Calculated properties

We ran r2SCAN + SOC + Boltzmann transport with a constant mean free path on ZrSb2 (#58) (r2SCAN structure, axes c < a < b) (remark: not checked against measurements) and found that its [ρ(B) − ρ(0)]/ρ(0) (orbital, B ⊥ J, mean of three axes, Bλ = 100 T nm) is 3.3 %, its [ρ(B) − ρ(0)]/ρ(0) (orbital, B ⊥ J, mean of three axes, Bλ = 1000 T nm) is 90 %, its orbital Δρ_∥/ρ_0 averaged over three axes at Bℓ = 100 T·nm is 0.75 % and its orbital Δρ_∥/ρ_0 averaged over three axes at Bℓ = 1000 T·nm is 10 %.
We ran PBE0-D3(BJ)//ωB97X-D3(BJ) on the gas-phase dissociation Hf(EtCp)(NMe2) → Hf(NMe2) + EtCp (remark: not checked against measurements) and found that its BDE at 0 K is 4.12 eV.
When the elementary step SiBr* → Br* + Si* on the Si-terminated TaSi2(10-12) slab is calculated with rev-vdW-DF2 (remark: this method missed its lab check; the saddle has no imaginary mode on a rigid slab; an earlier saddle may be higher), the E_a from the adsorbed reactant is 0.51 eV.
When the aqueous equilibrium [WO3(OH)]⁻ + C2H2O4 ⇌ [WO2(C2O4)(OH)(H2O)]⁻ (ligand, in any protonation state: oxalate) is calculated with ωB97M-V/SMD//B3LYP-D4 with 12 explicit outer waters plus a DLPNO-CCSD(T) correction found without them (remark: not checked against measurements, and ωB97M-V/SMD's mean absolute error on binding constants is 1.8 log units; a structure keeps a stray imaginary mode), the logarithm of the equilibrium constant (log_10 K) at 25 °C is 10.5.
When an oxygen vacancy (VO) in sinoite (Si2N2O) (charge +1, spin 1/2, about Cs symmetry, nucleus: N with 3 Si at 1.70 to 1.75 Å, 1.7 Å from the atom with the most spin, mean of 2 alike) is calculated with PBEsol on HSE06 geometries (remark: this charge is never the stable one), the ¹⁴N Fermi contact hyperfine constant is 16.1 MHz, the dipolar hyperfine coupling T of ¹⁴N (A∥ = A_iso + 2T) is 2.59 MHz, the C_Q(¹⁴N) is -2.12 MHz and the spin density integrated over the atom's Voronoi cell is 0.053 electrons.
When Si3N4 (#176) (β-Si3N4-type structure, in tension along [10-11], other stresses relaxed) is calculated with PBEsol (remark: the same calculation in r2SCAN missed its lab check; the crystal gives way abruptly), the tensile σ_ideal (first true-stress peak) is 61.6 GPa.
When the gas-phase reaction AlF3(OMe2) → AlF3 + Me2O is calculated with a collision-limit estimate on r2SCAN-D4//PBE0-D3(BJ) (remark: not checked against measurements), the log₁₀ of the upper-bound high-pressure-limit rate coefficient in s⁻¹ at 200 °C is 1.1, the log₁₀ of the upper-bound high-pressure-limit rate coefficient in s⁻¹ at 300 °C is 3.9 and the log₁₀ of the upper-bound high-pressure-limit rate coefficient in s⁻¹ at 400 °C is 5.9.
We ran r2SCAN+rVV10//rev-vdW-DF2 on CNH2(a) → NH2(a) + C(a) on RuSi(110) (CsCl prototype, Ru/Si termination) (remark: the same calculation in rev-vdW-DF2 missed its lab check; the surface itself rearranges) and found that its E_a from the adsorbed reactant is 1.49 eV.